{"compound": "gas-phase ion-pair formation e⁻ + ZnEt(NEt2) → Zn(NEt2)⁻ + C2H5⁺ + e⁻", "method": "r²SCAN-D4//ωB97X-D3(BJ)", "remark": "not checked against measurements", "Eth (thermochemical, 0 K) [eV]": 9.81}
{"compound": "amorphous indium zinc oxide with an atomic In:Zn ratio of 1:1", "system": "H atom (neighbours Zn at 1.72 Å (which has 4 O), Zn at 1.78 Å (4 O), In at 2.43 Å (5 O); nearest O at 2.49 and 2.52 Å) at interstitial H (charge 0; as H on metal; nearest metals Zn at 1.7 Å, Zn at 1.8 Å, In at 2.4 Å, Zn at 3.2 Å and In at 3.3 Å)", "method": "LAK on r²SCAN geometries", "remark": "a learned potential made the glass; the structure isn't a minimum in HSE06; this form is never the stable one in HSE06", "isotropic ¹H HFCC [MHz]": 440, "¹H HFCC (smallest-magnitude principal component) [MHz]": 439, "principal ¹H hyperfine coupling constant of intermediate magnitude [MHz]": 440, "largest-magnitude principal value of the ¹H hyperfine tensor [MHz]": 441}
{"compound": "4H-silicon carbide", "space_group": "P6_3mc", "system": "native C interstitial neighboring a native C interstitial, 4H polytype, charge +2, Cs symmetry, local vibrational mode: the 3rd highest of 4", "method": "RPBE at r²SCAN's lattice", "harmonic frequency ω [cm⁻¹]": 1099}
{"compound": "clean (0001) surface of ruthenium", "system": "bis(ethylcyclopentadienyl)ruthenium adsorbed on a full inhibitor layer of pyridine (bound by pyridine → pyridine*; 2.5 per nm²), in-plane cell area 1.57 nm²", "method": "rev-vdW-DF2//r²SCAN+rVV10", "remark": "not checked against measurements", "E_ads of the molecule (negative = bound) [eV]": -0.80}
{"compound": "anatase titanium dioxide", "space_group": "I4_1/amd", "system": "N substituting for O, charge -1, C2v symmetry, atom: the defect's N, with 3 Ti as neighbours", "method": "r2SCAN meta-GGA", "largest eigenvalue of the on-site force-constant matrix (all other atoms held fixed) [eV/Å²]": 33.1, "on-site force constant along the intermediate principal axis (all other atoms fixed) [eV/Å²]": 18.0, "on-site force constant along the softest direction (all other atoms fixed) [eV/Å²]": 4.64}
{"compound": "dissociation of adsorbed CH3CH(CH3)NC(CH3)NC(CH3)2O into adsorbed CH3CH(CH3)NC(CH3)NC(CH3)CH3 and O on Cu(111)", "method": "RPBE//rev-vdW-DF2", "remark": "not checked against measurements", "ΔEr (each adsorbed species calculated separately) [eV]": 0.94}
{"compound": "amorphous InGaZnO4", "system": "O atom (neighbours Ga at 1.89 Å (which has 4 O), Ga at 1.90 Å (4 O), In at 2.28 Å (6 O)), defect-free, quenched sample 5, 1 eV broadening, energy scale calibrated to ZnO's measured peak", "method": "r²SCAN with half a core hole", "remark": "not checked against measurements; a learned potential made the glass", "σ_peak (O K-edge absorption, 1st of 3 peaks) [Mb]": 1.15, "oxygen K-edge photoabsorption cross section at peak 2 of 3 [Mb]": 1.40, "O K-edge absorption cross section at the 3rd of 3 peaks [Mb]": 0.41}
{"compound": "aqueous reaction of HF with Si(NHSiH3)F2–NHSiH3 (a molecular model of silicon nitride) to cleave the Si–N linkage", "system": "3 added explicit waters, c(etchant) = 1 mol/L, along the associative path", "method": "LC-ωPBE-D3(BJ)/SMD//B3LYP-D4", "remark": "this method missed its lab check; in ωB97M-V/SMD it lies below a neighboring minimum, so is no barrier from that side", "relative Gibbs energy of TS2 (hydrogen transfer, 25 °C, separated reactants as zero) [kJ mol⁻¹]": 11.8}
{"compound": "gaseous IrS2⁻", "system": "singlet, anion of: iridium disulfide", "method": "ωB97X-D3(BJ)", "centre-to-ligand Ir–S distance [Å]": 2.070, "θ(S–Ir–S) [deg]": 158}
{"compound": "Langmuir–Hinshelwood step AlH(CH3)2* + Ti(N(CH3)2)2Cl2* → AlH(CH3)2Cl* + Ti(N(CH3)2)2Cl* on the Al-terminated Al3Ti(110) facet", "method": "RPBE//rev-vdW-DF2", "remark": "this method puts whole depositions too far uphill", "ΔEr (each adsorbed species calculated separately) [eV]": -0.09}
{"compound": "the gas-phase reaction SnH3(iPr) → SnH2 + C3H8", "method": "transition-state theory on CCSD(T)//PBE0-D3(BJ)", "remark": "not checked against measurements", "log10 of the HPL rate constant k∞ in s⁻¹ at 200 °C": -9.3, "log10 of the HPL rate constant k∞ in s⁻¹ at 300 °C": -5.3, "log10 of the HPL rate constant k∞ in s⁻¹ at 400 °C": -2.5}
{"compound": "monoclinic HfO2 (-111) surface after fluorination (18.3 × 10¹⁴ F atoms/cm²)", "system": "surface Hf atom (bonded to 3 O and 4 F; 2.2 Å below the surface's top heavy atom; one of 3 alike)", "method": "PBEsol ΔSCF on r²SCAN+rVV10 geometries", "remark": "its lab check passed, but had no case like this; the surface is metastable, as it has a lower form; its calibration, in a metal, may not carry over; less sure for a transition metal in a compound", "Hf 4f7/2 core ionization energy (vacuum-level reference, calibrated using one measured peak) [eV]": 24.19}